First-principles data

According to r2SCAN+rVV10, Nd3AgSiSe7 (space group P63) has a bulk modulus of 64 GPa. At the r2SCAN level, As4 Hf1 Ni4 Ti2 (space group Pm) shows a bulk modulus of 151 GPa. At the r2SCAN level, Cu4 Mg1 Sc1 Sn2 (space group P4/mmm) shows a bulk modulus of 101 GPa. According to r2SCAN+rVV10, monoclinic tantalum ditelluride (space group C2/m) has a bulk modulus of 41 GPa. According to r2SCAN, Lu2Si2O7 (space group C2/m) has a bulk modulus of 160 GPa. At the r2SCAN+U level, Ni1 O8 P2 Sr1 Zn1 (space group P-1) shows a bulk modulus of 92 GPa. According to r2SCAN, Ca4Pt3Au (space group P4/mmm) has a bulk modulus of 72 GPa. According to r2SCAN, Ca1 Ga1 In1 (space group P63mc) has a bulk modulus of 50 GPa. At the r2SCAN level, Y2AgIn (space group P4/mmm) shows a bulk modulus of 67 GPa. At the r2SCAN level, Ni2 Pd1 Zn8 (space group C2/m) shows a bulk modulus of 131 GPa. According to r2SCAN+rVV10, B2 Br15 Tb10 (space group P-1) has a bulk modulus of 33 GPa. At the r2SCAN+rVV10 level, Sc4 Se1 Te5 (space group C2/m) shows a bulk modulus of 42 GPa. At the r2SCAN level, MgTi5N6 (space group C2/m) shows a bulk modulus of 275 GPa. At the r2SCAN level, Co4SbAs3 (space group Pm) shows a bulk modulus of 117 GPa. At the r2SCAN level, Ir1 La2 Zn1 (space group Amm2) shows a bulk modulus of 53 GPa. According to r2SCAN, Ca1 Cu1 Y2 (space group P4/mmm) has a bulk modulus of 42 GPa.